First-principles data

Cr(OH)₂ in I4₁22, no. 98 by HSE06 under pressure (with r2SCAN's cells and pressures) → dE_g/d(ln V) (HSE06) -0.89 eV, change in the lowest direct HSE06 energy gap per unit volumetric strain -2.02 eV